DFT results

| compound | symmetry | theory | result |
|---|---|---|---|
| Co2Si | No. 62 | HSE06 | density of states within about 0.4 eV of the Fermi level 0.194 states/eV per atom; spin polarisation near the Fermi level -1.06 %; largest spin moment on one atom 1.827 μB |
| MgRh2 | No. 227 | r2SCAN+SOC | density of states within about 0.4 eV of the Fermi level 0.926 states/eV per atom |